formula  symmetry  case  method  remark  density of states within about 0.2 eV of the Fermi level [states/eV per atom]
VNb$_3$C$_2$N$_2$  P3m1  -  HSE12+SOC  -  0.405
Ag$_8$Sn  I4/mmm  -  BLYP  doubtful  0.229
Ti2NbMn3  P4/mmm  -1.5% uniaxial strain along [001]  DFT (r2SCAN)  doubtful: the k-mesh, or the interpolation on it, may be too coarse  0.910
V2MoAl  P42/mmc  -1.5% uniaxial strain along [110]  rSCAN  -  1.298